Computed values

1. SrCaBr4 in No. 166: rev-vdW-DF2 hole mass (harmonic mean over directions) 0.793 m_e
2. In5P4Sb in No. 119, (1 0 0) surface, 8.5 Å thick film: PBEsol surface energy 0.59 J/m²
3. MgCd2ZnS4 in No. 156, neutral V_{Zn}, +0.5% biaxial strain in the (0001) plane, 32-atom supercell: PBEsol mean outward shift of the defect site's first shell of neighbours 0.074 Å, largest shift of a host atom 0.299 Å
4. IrGe in Pnma, (010) surface, 5.3 Å film: MACE-MPA-0 (machine-learned potential) surface energy 1.47 J/m²
5. WMoTe4 in No. 8: optB88-vdW calculated widest gap near the Fermi level 0.887 eV, calculated gap between filled and empty levels 0.887 eV
6. GaAl5N6, (10-10)-oriented film, ~9 Å thick ({11-20} of the parent hexagonal lattice): HSE06 electron affinity 2.59 eV
7. low quartz (SiO2): MS2 calculated band gap 6.37 eV [experiment: band gap = 9.0 eV (quartz, approximate)]
8. SbGaSe2Te in No. 160, ultrathin sheet, 1-layer slab: PBEsol+D3(BJ) (remark: doubtful: the gap is so narrow that the bands may be crossed or inverted) calculated smallest direct gap 0.918 eV